[DFT (PBE)] hafnium germanate (#65): ΔHf = -2.52 eV per atom
[r2SCAN meta-GGA] Y3CF5 (#189): ΔHf = -3.17 eV per atom
[DFT (PBEsol)] Fe4CoNi3 (I4/mmm): ΔHf = -0.02 eV per atom
[TPSS] ZrMoN2 (R-3m) (remark: doubtful: it includes the strain energy of another functional's geometry): ΔHf = -1.00 eV per atom
[DFT (PBEsol)] MgCdSn2As4 (#82): ΔHf = -0.18 eV per atom
[rev-vdW-DF2] ordered Al0.375Ga0.625N (#25): ΔHf = -0.55 eV per atom
[DFT (PBE)] L10 NiCu: ΔHf = 0.06 eV per atom
[MACE-MPA-0 (machine-learned potential)] HfPt2SeTe5 (#156) (remark: doubtful: it includes the strain energy of another functional's geometry): ΔHf = -0.62 eV per atom
[DFT-LDA] Ga2GeSiO7 (Cm) (remark: doubtful: it includes the strain energy of another functional's geometry): ΔHf = -2.28 eV per atom
[RPBE] Ti2PtAu (#123): ΔHf = -0.61 eV per atom
[DFT (PBEsol)] Co2NiCu (#160): ΔHf = 0.03 eV per atom
[PBE+U] SrCrGe3O9 (Cc): ΔHf = -2.28 eV per atom